Simulation summary

Calculations on H interstitial near the amorphous Al2O3/amorphous SiO2 interface (1.5 Å from interface 2 in a-SiO2, bonded to 1 O for q = +1 and to 1 Al for q = -1) with DFT (r2SCAN) (remark: one site in one model; the same calculation in HSE06 missed its lab check) yield a transition level above valence band of amorphous Al2O3 (+1/-1) of 3.05 eV.